* monoclinic (P21/c) HfO2 with La on 12.5% of the cation sites, Si on 6.25% of the cation sites and compensating vacancies on 3.12% of the O sites, stress-free, one quasi-random Hf26La4Si2O62 cell: GGA-PBEsol (remark: not checked against measurements; a more distorted form of the stress-free monoclinic phase is lower) ε$_{∞}$ (mean) 4.77